Calculated properties

In the lab, Er (P63/mmc) shows an ordered moment of 9 μB (hcp, for Er, neutron diffraction).
Task: estimate the OFR2 result for Er (space group P63/mmc) (remark: 4f moments left out).
Answer: spin moment of Er 0.00 μB